Q: What does PBEsol+D3 give for trigonal TePCl (P3m1, no. 156)?
A: The bulk modulus is 44 GPa.

Q: What does HSE06 give for MgSc2SiO6 (R-3)?
A: The bulk modulus is 158 GPa.

Q: What does PBEsol give for cubic MgNi2Ga (Fm-3m, no. 225) (cell parameters taken from MgPd2Ga)?
A: The bulk modulus is 58 GPa.

Task: estimate the MACE-MPA-0 (machine-learned potential) result for Ca2ZnWO6 (R3).
Answer: bulk modulus 107 GPa

Task: estimate the MACE-MPA-0 (machine-learned potential) result for cubic Mn6RuPd (Pm-3, no. 200) (remark: not the ground state).
Answer: bulk modulus 98 GPa

Q: What does MACE-MPA-0 (machine-learned potential) give for tetragonal CrPt6Bi (P4/mmm, no. 123)?
A: The bulk modulus is 190 GPa.

Task: estimate the PET-OMat-S (machine-learned potential) result for tetragonal Cu4AgAl5 (P4/mmm, no. 123) (cell parameters taken from Cu4NiAl5).
Answer: bulk modulus 156 GPa

Task: estimate the rigid-ion Morse (force field) result for rhombohedral ZnZrO3 (zinc zirconate) (R3c, no. 161).
Answer: bulk modulus 180 GPa